r²SCAN+D4 run on 15R-silicon carbide, point defect Zn_Si (site 3 of 5), on 1 of 35 sublattice sites finished: substitution energy E_sub = 4.74 eV
r²SCAN+rVV10 run on zinc-blende gallium nitride, point defect Ir_Ga, on 1 of 16 sublattice sites finished: substitution energy E_sub = 5.94 eV
DFT-LDA run on RuPt2NiAl4 (space group I4/mmm, No. 139), point defect Au_Ni, on 1 of 4 sublattice sites (remark: doubtful: it includes the strain energy of another functional's geometry) finished: substitution energy E_sub = 0.75 eV
PET-OMAD-S (machine-learned potential) run on Ca3Pd2Au7 (space group C2/m, No. 12), point defect Zr_Ca (20-fold site), on 1 of 9 sublattice sites finished: substitution energy E_sub = 1.58 eV